Simulation summary

Br4 I2 Pd1 Rb2 in I4/mmm, mobile electrons | HSE06 + spin-orbit coupling | thermoelectric power at 600 K and a carrier density of 1e+18 cm⁻³ -524 μV/K | thermoelectric power at 600 K and a carrier density of 1e+19 cm⁻³ -329 μV/K | thermoelectric power at 600 K and a carrier density of 1e+20 cm⁻³ -161 μV/K | thermoelectric power at 600 K and a carrier density of 1e+21 cm⁻³ -46 μV/K